Computed values

compound, space group, theory, remark, energy of formation [eV/atom]
CaO6PbV2, No. 123, DFT (PBE), -, -2.3
BN2Sc, No. 12, SevenNet-l3i5 (machine-learned potential), doubtful: it includes the strain energy of another functional's geometry, -1.1
AlInNSb, No. 156, PBE+D3(BJ), -, 0.0
HfNb3O8, Immm, MACE-MPA-0 (machine-learned potential), -, -2.8
MgO2Zn, No. 74, optB88-vdW, doubtful: it includes the strain energy of another functional's geometry, -2.4
Al3As6Ga4Sb, No. 119, MACE-MPA-0 (machine-learned potential), -, -0.4
Nb4Co7Cu, P2/m, DFT (r2SCAN), doubtful: it includes the strain energy of another functional's geometry, 0.0
Ge4SSe3, No. 6, rev-vdW-DF2, -, -0.3
Al2BiLaO6, No. 132, SevenNet-l3i5 (machine-learned potential), -, -2.7
Zn4GeSiO8, I-4, DFT (PBE), doubtful: it includes the strain energy of another functional's geometry, -1.7
HfO6RuSn2, No. 12, LAK, doubtful: it includes the strain energy of another functional's geometry, -1.9
As4Mg3Pd3, No. 215, revTPSS, doubtful: it includes the strain energy of another functional's geometry, -0.2
Fe4ScY, No. 216, revPBE, doubtful: it includes the strain energy of another functional's geometry, -0.1
La2Ni2I, P-6m2, LAK, doubtful: it includes the strain energy of another functional's geometry, -0.7
GeSiO4, P-3m1, DFT (PBEsol), doubtful: it includes the strain energy of another functional's geometry, -2.1
LuYNi8B8, P-4m2, DFT (PBE), -, -0.4